Simulation summary

formula & space group & functional & calculated bandgap [eV] \\
\hline
orthorhombic InAl$_4$NAs$_4$ & Imm2 & HSE06 hybrid DFT & 0.95 \\